Computed values

| crystal | case | method | ³³S nuclear quadrupole coupling constant [MHz] | Voronoi spin population of the atom [electrons] |
|---|---|---|---|---|
| Si | Al_{Si}-S_{Si} associate, charge 0, spin 1/2, about Cs symmetry, nucleus: S with 2 Si at 2.30 Å and 1 Al at 2.43 Å, part of the defect, 2.76 Å from the atom with the most spin | PBEsol on HSE06 geometries | 11.2 | 0.053 |